First-principles data

- monoclinic C<sub>6</sub>H<sub>4</sub>BCl<sub>3</sub>N<sub>2</sub>Se (C2/m, No. 12): r2SCAN+rVV10 nearest neighbours (C–H) 1.08 Å, nearest neighbours (C–N) 1.34 Å, nearest neighbours (B–N) 1.54 Å, nearest neighbours (N–Se) 1.76 Å, nearest neighbours (B–Cl) 1.85 Å
- hexagonal Cs<sub>2</sub>KBi (P6<sub>3</sub>/mmc, No. 194): r2SCAN+rVV10 nearest neighbours (K–Bi) 3.63 Å, nearest neighbours (Cs–Cs) 3.99 Å